First-principles data

According to PBEsol, Cd4SiGeO8 (F-43m) (remark: without LO-TO splitting) has a highest zone-center phonon frequency of 769 cm-1.

According to HISS, trigonal ordered Hf0.8Zr0.2SSe (P3m1, No. 156) has a calculated smallest direct gap of 2.050 eV.